First-principles data

* Nb$_4$NiP(101) slab (P4/mcc, No. 124), 5.8 Å thick film: DFT-r2SCAN calculated band gap 0.00 eV